First-principles data

MACE-MPA-0 (machine-learned potential) predicts that NiCuAl [P3m1, trigonal] has a VRH shear modulus G of 48.40 GPa, a VRH Young's modulus of 129.3 GPa, an elastic modulus C11 of 197.9 GPa, an elastic modulus C12 of 89.94 GPa, an elastic modulus C13 of 86.61 GPa and an elastic modulus C33 of 264.5 GPa.

SevenNet-l3i5 (machine-learned potential) predicts that Sc6BiSb [P-6m2, hexagonal] has a VRH shear modulus G of 22.15 GPa, a VRH Young's modulus of 60.17 GPa, an elastic modulus C11 of 99.13 GPa, an elastic modulus C12 of 61.67 GPa, an elastic modulus C13 of 51.82 GPa and an elastic modulus C33 of 108.5 GPa.